PBEsol predicts that monoclinic BiPt16Sb (#12) has an enthalpy of formation of -0.04 eV per atom.
r²SCAN predicts that orthorhombic ordered Hg0.75Zn0.25S (#38) has an enthalpy of formation of -0.37 eV per atom.
PBEsol predicts that tetragonal AgPt4Ca2Sb3 (#115) has an enthalpy of formation of -0.63 eV per atom.
vdW-DF-C09 predicts that tetragonal AgRb2Br7 (#139) (remark: doubtful: it includes the strain energy of another functional's geometry) has an enthalpy of formation of -1.13 eV per atom.
PBEsol predicts that monoclinic ordered Sn0.5Ge0.5O2 (#8) has an enthalpy of formation of -1.56 eV per atom.
PET-OMat-S (machine-learned potential) predicts that orthorhombic CuIn2Sb (#38) has an enthalpy of formation of 0.04 eV per atom.
r²SCAN predicts that orthorhombic AgAu2Y3Cd2Mg (#40) has an enthalpy of formation of -0.64 eV per atom.
PBEsol gives tetragonal NiPtCoFe3 (#99) an enthalpy of formation of -0.04 eV per atom.
PBEsol gives tetragonal GaCu2AuS4 (#121) an enthalpy of formation of -0.32 eV per atom.
vdW-DF3-opt1 gives orthorhombic ZnAgCsSe2 (#67) (remark: doubtful: it includes the strain energy of another functional's geometry) an enthalpy of formation of -0.73 eV per atom.
HSE06 gives trigonal Zn3Be3SeTe5 (#156) an enthalpy of formation of -0.57 eV per atom.
SevenNet-l3i5 (machine-learned potential) predicts that monoclinic Al5Rh2Ti (#8) has an enthalpy of formation of -0.61 eV per atom.
LDA predicts that rhombohedral LiBrF6 (#166) has an enthalpy of formation of -1.51 eV per atom.
mBEEF gives Ba4PtSI2 (P2/m) (remark: doubtful: it includes the strain energy of another functional's geometry) an enthalpy of formation of -1.68 eV per atom.
PBEsol predicts that triclinic GaCuCl3Br (#1) has an enthalpy of formation of -0.91 eV per atom.
vdW-DF2 gives RuMoS4Cl (P4/nmm) an enthalpy of formation of -0.46 eV per atom.